Calculated properties

Q: What does r2SCAN, intrinsic part, bands filled at 300 K give for Y₃NiZn₃Ge₂ in P6̄2m, #189?
A: The collinear spin Hall conductivity from r2SCAN with spins parallel to the spin current is 135 ħ/e S/cm and the spin Hall conductivity (r2SCAN) is 16 ħ/e S/cm.

Q: What does r2SCAN, intrinsic part, bands filled at 300 K give for Hf5Bi4 in I4/m (remark: without its moments)?
A: The collinear spin Hall conductivity from r2SCAN with spins parallel to the spin current is 174 ħ/e S/cm and the spin Hall conductivity (r2SCAN) is -376 ħ/e S/cm.